First-principles data

When the Ca self-interstitial (Ca_i) in CaSi2 (space group R-3m) is calculated with r²SCAN + dilute-defect thermodynamics (remark: not checked against measurements), the effective defect formation energy in the stoichiometric compound at low temperature is 4.09 eV.
When an Al atom (bonded to 3 O at 1.77 to 1.81 Å and 1 N at 1.89 Å; 1.0 Å into the amorphous Al2O3 from the interface at the N face (000-1) of Al0.25Ga0.75N) in a stack of Al2O3 on Al0.25Ga0.75N(0001) is calculated with r²SCAN ΔSCF on HSE06 geometries (remark: atoms' shifts narrowly missed their lab check; one small model of the interface; the glass has partly ordered; the frozen core made Al's shifts 12% off in test molecules; includes this model's interface dipole), the Al 2p core-electron binding energy shift (ΔCEBE), with the Al0.25Ga0.75N interior average set to zero is 1.01 eV.
We ran RPBE//rev-vdW-DF2 on the reaction cyclo[CH2CH2CHCHCH]* → CpH* + H* on Si-terminated HfSi(210) (axes b < c < a) and found that its barrier height from the adsorbed reactant to the transition state is 0.67 eV.
We ran transition-state theory on r²SCAN+rVV10 on MoCl5 adsorbed on a full inhibitor layer of pinacolborane (bound by HBpin → BC6H12O2* + ½ H2; 2.6 per nm²), less one molecule per cell, on clean Mo(110) surface (1.54 nm² cell) (remark: not checked against measurements; with estimated vibrations) and found that its activation energy for molecular desorption from the Arrhenius equation at 400 °C is 6.73 eV, its log10 A (s⁻¹), molecular desorption, 400 °C is 18.1, its common logarithm of k_des in s⁻¹ for the molecularly adsorbed species leaving intact at 250 °C is -46.9, its common logarithm of k_des in s⁻¹ for the molecularly adsorbed species leaving intact at 400 °C is -32.4 and its common logarithm of k_des in s⁻¹ for the molecularly adsorbed species leaving intact at 550 °C is -23.2.
We ran B3LYP-D4/C-PCM on the aqueous cleavage of the Si-O bond of Si(OH)2-O in the ring Si(OH)2O(SiH2O)3 (a cluster model of SiO2) by water (3 further explicit waters, in pure water, associative path) (remark: this method missed its lab check) and found that its ΔG at 25 °C from the lower to the upper of the two points defining the ωB97M-V barrier is 89.1 kJ/mol.
We ran DD-RSH-CAM on As on the O site (As_O) in B-Ta2O5 (space group C2/c) (on the 8f site with 2 Ta neighbours at a mean 1.92 Å) and found that its d_min(As–O), q = +5 is 1.68 Å, its off-centre displacement of the As atom at charge +5 is 1.42 Å, its d_min(As–O), q = +3 is 1.76 Å, its off-centre displacement of the As atom at charge +3 is 1.25 Å, its d_min(As–Ta), q = -1 is 2.33 Å and its off-centre displacement of the As atom at charge -1 is 0.94 Å.
When the bond scission of adsorbed Al(C2H5)2(CH3) that gives Al(C2H5)2* and CH3* on the Al-terminated (110) surface of Al3Ta is calculated with harmonic transition-state theory on optB88-vdW//rev-vdW-DF2 (remark: the same calculation in rev-vdW-DF2 missed its lab check on barriers; no saddle, as the path falls straight to the products), the log10 k_fwd (s⁻¹) at 200 °C is 12.9, the log10 k_fwd (s⁻¹) at 300 °C is 13.0, the log10 k_fwd (s⁻¹) at 400 °C is 13.0, the log10 of the reverse rate coefficient in s⁻¹ per surface site at 300 °C, for unit coverages of the reacting species is 11.7 and the log10 of the reactive sticking coefficient at 300 °C is 0.0.
We ran HSE06 on free-standing 2H-WS2 monolayer with Y at the S site (remark: such sites, shapes and spins missed their lab check) and found that its shortest Y–W bond length, charge state +1 is 2.99 Å, its Y Bader charge, charge state +1 is 1.69 e, its net magnetic moment from spin at q = 0 is 1 μB, its shortest Y–W bond length, charge state 0 is 2.87 Å, its Y Bader charge, charge state 0 is 1.59 e and its net magnetic moment from spin at q = -1 is 0.0 μB.
We ran DD-r²SCAN on Au in an interstitial position (Au_i) in Si (net spin 1 μB at charge 0 and 0 μB at charge -1, in a metastable form at charge 0) (remark: one charge is never the lowest (negative U); such values missed their lab check) and found that its vertical photoionization energy for electron emission from charge state -1 is 0.86 eV and its vertical emission energy for radiative hole capture at charge state -1 is 0.29 eV.
We ran ωB97M-V//ωB97X-D3(BJ) on gaseous Ni(CO)3(SMe2) (name: tricarbonyl(dimethyl sulfide)nickel) and found that its energy of the relaxed cation relative to the cation at the neutral geometry is -0.56 eV.
When a Si₂Ge≡Si• defect at a HfO2/SiO2 dielectric on Si0.5Ge0.5(001) pseudomorphic to Si (0.6 Å into the Si0.5Ge0.5 from interface 4, the lower (001) face of Si0.5Ge0.5 against SiO2, total charge 0, reaction: Si• + H2 → Si-H + H) is calculated with LC-ωPBE (remark: one path at one site in one model; the released atom ends up bonded, not free; more than one step, with one saddle converged; the same calculation in HSE06 missed its lab check), the saddle-point energy relative to the neutral dangling bond and H2 at infinite separation is 1.33 eV.
We ran r²SCAN+rVV10 on HCOOH adsorbed on β-Si3N4(0001) with 6.0 OH and 6.0 NH per nm² (coverage 0.67 per nm², intact) (remark: the surface is metastable, as it has a lower form) and found that its Q_Bader(adsorbate), net is -0.01 e and its vacuum level shift upon adsorption is -0.29 eV.
When the reaction Ni(tmeda)Cl2(g) + H2(g) → Ni(s) + tmeda(g) + 2 HCl(g) (tmeda: tetramethylethylenediamine) is calculated with CCSD(T) with measured sublimation enthalpies, the reaction enthalpy ΔH at T = 298 K is 1.48 eV.
When an O atom (bonded to 1 Ga and 2 Zn; 3.27 Å from the defect) at an O vacancy holding one H (charge -1; as H on metal; the missing O was bonded to 2 Ga and 2 Zn; nearest metals Ga at 1.3 Å, Zn at 1.8 Å, Zn at 2.1 Å, Zn at 3.2 Å and Zn at 3.4 Å) in a-Ga-Zn-O (cation ratio Ga:Zn = 1:1) is calculated with r2SCAN (remark: such values missed their lab check; a learned potential made the glass; metals trap two of the electrons, and in HSE06 such forms are almost never as stable as charge +1), the C_Q(¹⁷O) is 4.04 MHz and the η (EFG) is 0.41.
When an O atom (neighbours Ga at 1.82 Å (which has 4 O), Zn at 1.91 Å (4 O), In at 2.27 Å (6 O); 1.47 Å from the defect) at an O vacancy (charge +2; the missing O was bonded to 1 In and 2 Ga; nearest metals Ga at 1.9 Å, Ga at 2.2 Å, In at 2.3 Å, Zn at 2.8 Å and Zn at 2.9 Å) in amorphous InGaZnO4 (1 eV broadening, energy scale calibrated to ZnO's measured peak) is calculated with r²SCAN with a full core hole (remark: such values missed their lab check; a learned potential made the glass), the O K-edge absorption onset at a cross section of 0.25 Mb is 531.84 eV, the O K-edge XAS centroid (528–548 eV) is 538.38 eV, the photon energy of the 1st of 3 absorption maxima at the oxygen K edge is 534.1 eV, the photon energy of O K-edge absorption peak 2 of 3 is 537.2 eV and the energy of the 3rd of 3 peaks in the O K-edge XAS spectrum is 540.4 eV.
When the extrinsic stacking fault (ESF) on (111) in BeTe (space group F-43m) is calculated with r2SCAN, the excess volume per unit fault area, ΔV/A is 0.039 Å and the change in electron potential energy across the fault in the direction of the cation face is -0.042 eV.